- MnGeO₄ [#14]: r2SCAN meta-GGA bulk modulus 251 GPa